Computed values

PET-OMat-S+D3(BJ) (machine-learned potential) gives cubic Na₂S ((001) biaxial strain, ε∥ = +1%, ε⊥ = 0) a strain energy Es of 1.076 meV/atom and a mean biaxial stress (tension positive) of 0.739 GPa.
RPBE gives TlNaI2 (space group P4/mmm) a calculated smallest direct gap of 2.667 eV.
PBE gives La2CdSiO6 (space group P4/mmm) a calculated VBM–CBM gap of 0.00 eV.
PBE predicts that LiSiNO (space group Pca2₁) (uniaxial [010] strain of -1.2%) has a calculated smallest direct gap of 5.501 eV.
PBE predicts that a two-dimensional (2D) nanosheet of AgBiCl₄ (uniaxial strain of +2% parallel to the shortest primitive vector) has a valence band maximum below the vacuum level of 6.60 eV.
PBEsol gives a two-dimensional (2D) nanosheet of InSbSe₃ a vacuum work function of 5.42 eV.
LDA predicts that a two-dimensional (2D) nanosheet of ZrCl (both in-plane lattice constants changed by +0.8%) (remark: without LO-TO splitting) has an ω_max(Γ) of 313 1/cm.
MACE-MPA-0 (machine-learned potential) predicts that rock-salt AgCl ((110)-plane biaxial strain: -3%) has a strain energy Es of 3.420 meV/atom and a mean biaxial stress (tension positive) of -0.807 GPa.